Computed values

We ran DD-r2SCANH with spin-orbit coupling on rubidium silver sulfide (RbAg3S2) (#12) and found that its excess of the least direct gap over the band gap by DD-r2SCANH is 0.06 eV.
We ran HSE06 on beta-NaFeO2-type cadmium germanium nitride and found that its calculated band gap is 2.3 eV.
When TcCuAl2 intermetallic (#123) is calculated with r2SCAN, the density is 6.73 g/cm³, the energy above competing phases is -12 meV/atom, the cohesive energy is 4.76 eV/atom and the states at Fermi level is 0.30 per eV per atom.
We ran r2SCAN on As_i in gamma-C2S (#62) and found that its binding energy of one added As atom is -4.77 eV, its volume that one added As atom takes up is 16.9 Å³ and its change of the cell's net moment with one As atom added is 1 μB.